Simulation summary

According to r²SCAN, substitutional S on the Si site at the Si-terminated CoSi2(111)/Ru(0001) coincidence interface (most stable solute site, one solute atom every 0.86 nm², 7:13 match of surface cells, rotated 5.2°, Ru strained 2% and 2% in-plane) (remark: an idealized interface, with no sites tried inside the Ru) has a smallest S-Co spacing around the S solute of 2.25 angstrom, a smallest S-Ru spacing around the S solute of 2.30 angstrom, a smallest S-Si spacing around the S solute of 3.01 angstrom, a Bader partial charge of the S impurity atom of -0.62 e and a Voronoi cell volume of the S solute of 12.4 Å³.